Calculated properties

Bi6Se2STe6, sheet | MACE-MPA-0 (machine-learned potential) (remark: doubtful: the cell and its end members may not have kept one structure) | mixing energy relative to isostructural Bi₂SeTe₂ and Bi₂STe₂ sheets 2.225 meV atom⁻¹